A sheet of HfTaS2Se2 (Cm) (2 layers) was studied in HISS, where its density of states within about 0.2 eV of the Fermi level equals 0.265 states/eV per atom. InPd<sub>3</sub>Nb<sub>12</sub> (No. 47) was studied in HSE12s, where its density of states within about 0.4 eV of the Fermi level equals 0.886 states/eV per atom.